DFT results

monoclinic HfO2, C_O–Nb_Hf pair, charge -1, at a 4-fold site of O, C1 symmetry, local vibrational mode: the only one, mainly a stretch of Nb-C by r²SCAN => mode kinetic energy fraction on the defect C 0.82, fractional contribution to the mode kinetic energy from a Nb neighbour 1.92 Å away from the C of the defect 0.04
diamond cubic Si (No. 227), Au_Si–H_i pair, charge 0, Cs symmetry, local vibrational mode: the 2nd highest of 2, mainly a stretch of Si-H by r²SCAN (remark: the ground state's spin is unsure; less sure, as it changed much in a smaller cell) => mode kinetic energy fraction on the defect H 0.95, fractional contribution to the mode kinetic energy from a Si neighbour 1.69 Å away from the H of the defect 0.05, angular deviation from ⟨100⟩ of the motion of the hydrogen atom in the defect 25 degrees
4H-SiC (P63mc), Si on C's site next to interstitial O, 4H polytype, charge +2, C1 symmetry, local vibrational mode: the highest of 5, mostly of atoms other than the defect's O and Si, in a phonon gap by r²SCAN => fractional contribution to the mode kinetic energy from a C neighbour 2.32 Å away from the Si of the defect 0.38, fraction of the mode's kinetic energy on one Si atom 2.10 Å from the defect Si atom 0.11, kinetic energy fraction of the mode localized on a C atom near the defect 0.09, mode kinetic energy fraction on the defect Si 0.07
sapphire (Al2O3), C_O–C_O pair, charge -1, C1 symmetry, local vibrational mode: the highest of 2 by r²SCAN => fraction of the mode's kinetic energy on the other of the two defect C atoms 0.70, modal KE fraction (Al neighbour, 1.92 Å from defect C) 0.08, KE(C)/KE(mode) for one of the defect's two C atoms 0.07, modal KE fraction (Al neighbour, 1.91 Å from defect C) 0.04, angle between the c axis and the displacement of the other of the two C atoms in the defect 47 degrees
beta-Si3N4, C_N–V_N pair, charge +2, C1 but nearly Cs symmetry, local vibrational mode: the only one, mainly a stretch of Si-C by r²SCAN (remark: the structure may be metastable in r2SCAN) => mode kinetic energy fraction on the defect C 0.71, fractional contribution to the mode kinetic energy from a Si neighbour 1.68 Å away from the C of the defect 0.19, angle of the mode eigenvector to the crystallographic c axis at the defect's carbon atom 90 degrees
wurtzite GaN (No. 186), Si_Ga–N_i pair, charge 0, Cs symmetry, local vibrational mode: the 3rd highest of 11, mostly of atoms other than the defect's N and Si by r²SCAN => fractional contribution to the kinetic energy of the mode from one nitrogen atom located 1.45 Å from the defect nitrogen 0.87, normalised kinetic energy distribution (KED) weight of the Ga atom contributing more to the mode out of 2 nearby 0.04, fraction of the mode's kinetic energy on a nearby Ga atom (smaller contribution of 2 such atoms) 0.04
alpha-quartz SiO2 (P3221), C on Si's site next to Zr on Si's site, charge 0, C1 symmetry, local vibrational mode: the 5th highest of 5, mostly of atoms other than the defect's C, in a phonon gap by r²SCAN (remark: the structure may be metastable in r2SCAN; may lie within the host's longitudinal optical band) => modal KE fraction (O neighbour, 1.36 Å from defect C) 0.03